| Compound | Symmetry | Theory | Formation energy [eV/atom] |
|---|---|---|---|
| NbV2In | P4/mmm, No. 123 | DFT-r2SCAN | -0.1 |
| ScVO3 | R-3, No. 148 | r2SCAN+U | -3.2 |
| CuGeSe3 | P21/m, No. 11 | r2SCAN+rVV10 | -0.2 |
| C8H10K4O13 | C2, No. 5 | r2SCAN+rVV10 | -1.2 |
| Ca2CoSn2 | C2/m | DFT-r2SCAN | -0.5 |
| Cu12Zn3Ga | P4/mmm, No. 123 | DFT-r2SCAN | -0.1 |
| LiTlAg2Br6 | R3 | r2SCAN+rVV10 | -0.7 |
| C10H24Cl2GeP2 | C2/c, No. 15 | r2SCAN+rVV10 | -0.3 |
| NaNd2CuS4 | Cmcm, No. 63 | DFT-r2SCAN | -1.8 |
| Mn3Ni4Al | I4/mmm | DFT-r2SCAN | -0.4 |
| ScFe4Zn8 | I4/mmm | DFT-r2SCAN | -0.1 |
| Ni2GeSe4 | Pnma, No. 62 | DFT-r2SCAN | -0.3 |
| Cu3ZnMn4O12 | Im-3, No. 204 | r2SCAN+U | -1.4 |
| BaRh2In2 | P4/nmm | DFT-r2SCAN | -0.5 |
| PdAg6Au2 | C2/m, No. 12 | DFT-r2SCAN | 0.0 |
| HoPo | Fm-3m | r2SCAN+rVV10 | -1.1 |
| Ba2AlSn3 | Cm, No. 8 | DFT-r2SCAN | -0.6 |
| Cs2US2F2 | C2/m | r2SCAN+rVV10 | -2.6 |
| Ba8P3NI4 | R-3m, No. 166 | r2SCAN+rVV10 | -1.6 |
| Cr2Pd9Cu | P4/mmm, No. 123 | DFT-r2SCAN | -0.1 |
| YFe5Ga7 | Imm2, No. 44 | DFT-r2SCAN | -0.3 |
| Pt4CuSn | C2/m, No. 12 | DFT-r2SCAN | -0.2 |
| Sr2Zn5Sn3 | P4mm, No. 99 | DFT-r2SCAN | -0.4 |
| C36H26Cd2Cl4N8 | P-1 | r2SCAN+rVV10 | -0.1 |